Calculated properties

Ge₂BiSb₃Te₈ (Pm)
functional: r²SCAN+rVV10
atomic volume: 32 Å³ per atom

Ba₂AuN (R3m)
functional: HSE06
atomic volume: 28 Å³ per atom

ordered Zr₀.₂₅Ti₀.₇₅NiGe (P4̄3m)
functional: r²SCAN+rVV10
atomic volume: 15 Å³ per atom

Ti₂Nb₄Mo₈AlAg (C2/m)
functional: HSE06
atomic volume: 16 Å³ per atom

ordered PbS₀.₂Te₀.₈ (C2/m)
functional: HSE06
atomic volume: 33 Å³ per atom

Mg2HgZnSe4 (I-4)
functional: PET-OMat-S (machine-learned potential)
atomic volume: 27 Å³ per atom

W₄Co₈NiPt₃ (I4/mmm)
functional: PBEsol
atomic volume: 12 Å³ per atom

Nb₃VO₁₀ (Pm)
functional: rVV10
atomic volume: 14 Å³ per atom